{"compound": "Mn substitution for Si at the Si-terminated CoSi₂(111) ∥ N-terminated wurtzite AlN(000-1) CSL interface", "system": "one solute atom per 1.10 nm², with AlN strained 0.7% and 0.7% to fit a 9:13 surface-cell match at 13.9° rotation", "method": "r²SCAN", "remark": "not checked against measurements; an idealized interface, with no sites tried inside the AlN; the conductor would break within itself first; includes a transfer of charge that parted faces wouldn't have", "energy of segregation to the AlN free surface created by fracture, from a substitutional site in bulk CoSi₂ (negative if exothermic) [eV]": -2.15}